DFT results

| Compound | Symmetry | System | Functional | Result |
|---|---|---|---|---|
| Ni3In | P63/mmc | Au substituting for In, 1 in 6 | r2SCAN | DOS near E<sub>F</sub> (about ±0.4 eV) 0.909 states/eV per atom; spin polarization ratio near the Fermi energy -50.02 %; total spin moment m<sub>s</sub> of the cell 6.202 μB; maximum local spin moment 0.419 μB |
| Ca3Ru4Ga4 | I-43m | neutral Ca vacancy, 33-atom cell | r2SCAN+SOC | DOS near E<sub>F</sub> (about ±0.4 eV) 0.681 states/eV per atom |
| RuCoNiAl<sub>3</sub> | P4mm, #99 | Pb substitutional on Al (Pb<sub>Al</sub>) (next to 6 Al, 4 Co and 4 Ni), 1 in 12 | GAM | DOS near E<sub>F</sub> (about ±0.4 eV) 0.498 states/eV per atom; spin polarization ratio near the Fermi energy -1.37 %; total spin moment m<sub>s</sub> of the cell 1.228 μB; maximum local spin moment 0.435 μB |
| MoN (molybdenum mononitride) | P3m1, #156 | - | r2SCAN+SOC | DOS near E<sub>F</sub> (about ±0.4 eV) 0.553 states/eV per atom |